Simulation summary

cubic Al2Au [Fm-3m], Li(Al) center, chemical-potential range limited by precipitation of the pure elements or by vacancies forming spontaneously, without other compounds as competing phases by optB86b-vdW on r²SCAN geometries (remark: not checked against measurements) => solution energy (Au-rich, Li from bulk Li) -0.60 eV, solution energy (Al-rich, Li from bulk Li) 0.06 eV
NbSi2 [P6222], Os on Nb's site by optB86b-vdW on r²SCAN geometries (remark: not checked against measurements) => solution energy (against bulk Os and bulk Nb) 1.28 eV
cobalt interstitial in amorphous Ta3N5, q = +3, midgap Fermi level, mean over the most stable site in each supercell by DFT (r2SCAN) (remark: not checked against measurements; a learned potential made the glass; the glass settled further in some cells) => solution energy (against bulk Co) -0.70 eV, solution energy (against a free Co atom) -5.33 eV
Ni2Si [Pnma], Ag on Si's site, rich limits set by the pure elements or spontaneous vacancies, ignoring other compounds by RPBE on r²SCAN geometries (remark: not checked against measurements) => solution energy (Ni-rich, Ag from bulk Ag) 0.74 eV, solution energy (Si-rich, Ag from bulk Ag) 2.29 eV